DFT results

Crystal  Space group  Functional  GH [GPa]  Modulus of elasticity (Hill average) [GPa]  Largest normal-mode wavenumber at the simulation cell's Brillouin-zone center [cm⁻¹]  VRH Poisson's ratio  Longitudinal sound speed in the polycrystalline material [km/s]  Polycrystalline transverse sound velocity [km/s]
Ti4Pt4AlInSb2  I-4  PET-OMat-S+D3(BJ) (machine-learned potential)  60.44  159.7  331.9  0.321  4.807  2.469